Simulation summary

According to r2SCAN, CuInSnSe4 [I-4] has a formation energy per atom of -0.5 eV per atom.
At the r2SCAN level, monoclinic PdAuO2 [C2/m] (no spin) shows a formation energy per atom of -0.3 eV per atom.
According to vdW-DF-cx, tetradymite (Bi2Te2S) has a formation energy per atom of -0.3 eV per atom.
At the HSE06 level, HoAl3(BO3)4 [R32] shows a formation energy per atom of -3.0 eV per atom.
According to r2SCAN, rhombohedral LaAg3S3 [R-3] has a formation energy per atom of -1.0 eV per atom.
At the r2SCAN level, rhombohedral ordered Hf0.5Ti0.5N [R-3m] shows a formation energy per atom of -1.9 eV per atom.
At the r2SCAN level, triclinic Pd13B2 [P-1] shows a formation energy per atom of -0.2 eV per atom.
At the r2SCAN level, LaAsTe [Pnma] shows a formation energy per atom of -1.5 eV per atom.